Calculated properties

TiVGe (P4/nmm), (001) surface, 7.0 Å film / r2SCAN+D3(BJ) / calculated band gap: 0.00 eV
(010) ordered Ge₀.₇₅Si₀.₂₅ surface (Pmm2), 13.0 Å film, hydrogen-capped / HSE12s / calculated band gap: 1.04 eV
(11-20) Ba1 Pt1 Si1 Sr1 surface (R3m), 4.3 Å film / GGA-PBEsol / calculated band gap: 0.00 eV
(001) In6 Rh5 surface (Immm), 6.8 Å film / HSEsol / calculated band gap: 0.00 eV
(010) N5 Sc4 Zr1 surface (Immm), 8.9 Å film / HSE12s / calculated band gap: 0.00 eV
Al2 Co1 Y1, (001) surface slab, about 14 Å thick, with Ga for the outermost Al / HISS / calculated band gap: 0.00 eV
zirconium(IV) sulfide (ZrS₂) (R-3m), two-dimensional crystal, 2 layers / HISS / calculated band gap: 2.30 eV; vs lab value: bulk ZrS2 (P-3m1): band gap = 1.82 eV
Ca9 In4 (I4/m) / HSE06 hybrid DFT / calculated band gap: 0.00 eV